DFT results

AgSbSe [C2/m, No. 12], on the lattice of AgSbTe by DFT-LDA -> DOS near EF (about ±0.2 eV) 0.201 states/eV per atom
TiTaNb [I4mm] by GGA-PBEsol -> DOS near EF (about ±0.2 eV) 1.792 states/eV per atom, Fermi-surface average of vF 3.237 10⁵ m/s, Drude plasma energy ħω_p averaged over directions 6.239 eV, basal-plane Drude plasma energy ħω_p 6.736 eV, Drude plasma energy ħω_p along the c axis 5.102 eV, orientation-averaged ρλ product 4.977 10⁻¹⁶ Ω m²
SrIrZn2 [R3m, No. 160] by SG4 -> DOS near EF (about ±0.2 eV) 0.488 states/eV per atom, Fermi-surface average of vF 4.193 10⁵ m/s
LaScTe [P4/nmm, No. 129] by SOGGA (remark: doubtful: the average over energy may be far from the value at the Fermi level itself, and can even change the other way) -> DOS near EF (about ±0.2 eV) 0.854 states/eV per atom
ScS [P63/mmc, No. 194] by DFT-LDA -> DOS near EF (about ±0.2 eV) 0.594 states/eV per atom, Fermi-surface average of vF 4.049 10⁵ m/s
CuNiH3 [Pm-3m] by r²SCAN -> DOS near EF (about ±0.2 eV) 0.146 states/eV per atom
rock-salt HfN [Fm-3m], +1.2% uniaxial strain along [111] by LAK -> DOS near EF (about ±0.2 eV) 0.300 states/eV per atom, Fermi-surface average of vF 10.89 10⁵ m/s
CoAl4 [I4/mmm, No. 139], +3.38% shear strain between [110] and [001] by optB88-vdW -> DOS near EF (about ±0.2 eV) 0.423 states/eV per atom
RuCu2 [I4/mmm, No. 139] by HSE -> DOS near EF (about ±0.2 eV) 0.532 states/eV per atom, Fermi-surface average of vF 5.675 10⁵ m/s
C49 ZrSi2 by HSE12s -> DOS near EF (about ±0.2 eV) 0.218 states/eV per atom
Ti2Rh [Fd-3m] by rSCAN -> DOS near EF (about ±0.2 eV) 1.735 states/eV per atom
rock-salt GaTe by r2SCAN+SOC -> DOS near EF (about ±0.2 eV) 0.396 states/eV per atom
In2BNP2 [Cm, No. 8] by revTPSS -> DOS near EF (about ±0.2 eV) 0.051 states/eV per atom
SrCu2Al [R-3m, No. 166] by HSE -> DOS near EF (about ±0.2 eV) 0.418 states/eV per atom, Fermi-surface average of vF 7.467 10⁵ m/s, Voigt–Reuss–Hill shear modulus 27.36 GPa, Young's modulus (Voigt–Reuss–Hill average) 69.82 GPa, elastic stiffness constant C11 130.1 GPa, elastic stiffness constant C12 41.74 GPa
ordered Ta0.5Nb0.5C [P-6m2, No. 187] by r²SCAN -> DOS near EF (about ±0.2 eV) 0.408 states/eV per atom, Fermi-surface average of vF 6.501 10⁵ m/s, Drude plasma energy ħω_p averaged over directions 6.364 eV, basal-plane Drude plasma energy ħω_p 5.600 eV, Drude plasma energy ħω_p along the c axis 7.667 eV, orientation-averaged ρλ product 9.005 10⁻¹⁶ Ω m²
CaMg3La2 [P4/mmm, No. 123] by GGA-PBEsol -> DOS near EF (about ±0.2 eV) 0.890 states/eV per atom, Voigt–Reuss–Hill shear modulus 18.79 GPa, Young's modulus (Voigt–Reuss–Hill average) 47.13 GPa, elastic stiffness constant C11 41.97 GPa, elastic stiffness constant C12 30.61 GPa, elastic stiffness constant C13 24.54 GPa
RuPt [P4/mmm, No. 123] by HSE -> DOS near EF (about ±0.2 eV) 1.069 states/eV per atom, Fermi-surface average of vF 5.638 10⁵ m/s
BaAl2Ga2 [I4/mmm, No. 139] by TM -> DOS near EF (about ±0.2 eV) 0.252 states/eV per atom
Ta2PdAuAl2 [C2/m] by HSE03 -> DOS near EF (about ±0.2 eV) 0.469 states/eV per atom, Voigt–Reuss–Hill shear modulus 103.4 GPa, Young's modulus (Voigt–Reuss–Hill average) 262.9 GPa, νH 0.271, isotropic aggregate VP 5.120 km s⁻¹, transverse wave speed cT in a polycrystalline solid 2.870 km s⁻¹
D022 VPd3 [I4/mmm, No. 139], +3% shear strain between [100] and [001] by r²SCAN -> DOS near EF (about ±0.2 eV) 0.815 states/eV per atom, Fermi-surface average of vF 3.329 10⁵ m/s, spin polarization around the Fermi energy 42.13 %, max. atomic spin moment ms 1.462 μ_B, elastic strain energy 4.656 meV per atom, σ_shear 3.422 GPa
AuInSn2 [P4/mmm, No. 123] by DFT-LDA (remark: doubtful) -> DOS near EF (about ±0.2 eV) 0.446 states/eV per atom, Fermi-surface average of vF 8.063 10⁵ m/s
ScMoSnN [P-6m2, No. 187] by HISS -> DOS near EF (about ±0.2 eV) 0.306 states/eV per atom
V2MoAl [Ama2, No. 40] by GGA-PBEsol -> DOS near EF (about ±0.2 eV) 1.294 states/eV per atom, Voigt–Reuss–Hill shear modulus 56.55 GPa, Young's modulus (Voigt–Reuss–Hill average) 154.6 GPa, νH 0.367, isotropic aggregate VP 6.329 km s⁻¹, transverse wave speed cT in a polycrystalline solid 2.903 km s⁻¹
fcc Ca [Fm-3m], +3% uniaxial strain along [111] by r²SCAN -> DOS near EF (about ±0.2 eV) 1.159 states/eV per atom, Fermi-surface average of vF 4.616 10⁵ m/s, Drude plasma energy ħω_p averaged over directions 4.696 eV, basal-plane Drude plasma energy ħω_p 4.773 eV, Drude plasma energy ħω_p along the c axis 4.539 eV, orientation-averaged ρλ product 12.81 10⁻¹⁶ Ω m²
ZnSiAs2 [R3m, No. 160], at 6 GPa by HSE -> DOS near EF (about ±0.2 eV) 0.042 states/eV per atom
PdSnS2 [R-3m, No. 166], on the lattice of PdSnSe2 by SG4 -> DOS near EF (about ±0.2 eV) 0.712 states/eV per atom, Fermi-surface average of vF 5.485 10⁵ m/s
TaMo2N [Cmmm, No. 65] by r²SCAN -> DOS near EF (about ±0.2 eV) 0.571 states/eV per atom, Fermi-surface average of vF 4.389 10⁵ m/s
CaPd2SiAs [I4mm, No. 107] by r2SCAN+rVV10 -> DOS near EF (about ±0.2 eV) 0.457 states/eV per atom
CrB4 [Immm, No. 71], +1.6% uniaxial strain along [100], other dimensions held by GGA-PBEsol -> DOS near EF (about ±0.2 eV) 0.118 states/eV per atom, elastic strain energy 2.797 meV per atom, stress along the uniaxial loading direction (positive for tension) 7.499 GPa
CaYIrRh3 [R3m, No. 160] by GGA-PBEsol -> DOS near EF (about ±0.2 eV) 0.838 states/eV per atom
SrRuIrS6 [P312, No. 149] by MGGAC -> DOS near EF (about ±0.2 eV) 0.562 states/eV per atom
PbGe7 [R3] by r2SCAN+SOC -> DOS near EF (about ±0.2 eV) 0.228 states/eV per atom